Computed values

ilmenite-type manganese metagermanate [#148], -2% uniaxial strain along [0001] | GGA-PBEsol | unit-cell parameter a 5.047 Å | c-axis length 14.09 Å | D_calc 5.628 g cm⁻³ | mean nearest-neighbour distance 1.925 Å | shortest O–neighbor distance in the first coordination shell 1.890 Å | longest O–neighbour distance in the first coordination sphere 2.067 Å; vs lab value: MnGeO3 (ilmenite, R-3): a = 5.015 Å (high-pressure phase); unstrained MnGeO3 (orthopyroxene (enstatite type), Pbca): density = 4.777 g/cm³ (X-ray lattice constants)